Calculated properties

* Si(100)-(2×1), with one H on each dimer atom versus methylated amorphous SiO2 (a model of SiOCH), with 2.8 Si-CH3 and 1.4 OH per nm², initial uptake of tricarbonyl(2,3-dimethylbutadiene)ruthenium with no inhibitor, precursor pressure at the surface 10 Pa: transition-state theory on ωB97M-V//r2SCAN+rVV10 (no better than guessing on published processes) (remark: r2SCAN+rVV10 missed its lab check on sticking probabilities; first steps on ideal surfaces, not a film's selectivity; one patch of a glass that a learned potential made; the slab may have a lower form; this approach missed its lab check on selectivity; uptake on SiOCH may be too low) log10 of the ratio of the uptake rate on H-terminated Si to that on SiOCH at 150 °C -2.4